Computed values

hexagonal Cu3Pt in P63/mmc by WC+SOC => density of states within about 0.2 eV of the Fermi level 0.398 states/eV per atom
monoclinic As4MgSn2Zn in Pc by PET-OMat-S (machine-learned potential) => bulk modulus 48 GPa
Ta2FeZn3 in R-3m by DFT-PBEsol (remark: not the ground state) => elastic constant C33 303.1 GPa, elastic constant C44 107.7 GPa, highest zone-centre vibration of the computed cell 383.0 cm⁻¹, largest spin moment on one atom 1.343 μB, Poisson's ratio (Hill average) 0.264, longitudinal speed of sound in a polycrystal 4.988 km/s
Ag2CaPbCl6 in R3 by DFT (LDA) => volume 25 Å³ per atom
TaNi2Si2 in I4/mmm by SG4 => volume 13 Å³ per atom
tetragonal OPb2Se in I-42d by DFT-r2SCAN (remark: without LO-TO splitting) => highest zone-center phonon frequency 284 cm⁻¹
orthorhombic PdPt in Pmmn by DFT-PBEsol => electron-phonon coupling constant λ 0.363, electrons' mean free path at 300 K 6.346 nm
KAgF2 in P63/mmc, +3% biaxial strain in the (11-20) plane, other dimensions held by DFT-PBEsol (remark: without LO-TO splitting) => highest zone-center phonon frequency 313 cm⁻¹